Simulation summary

## Al1 In1 O3 (R3m)
DFT (PBE) results
volume: 11 Å³/atom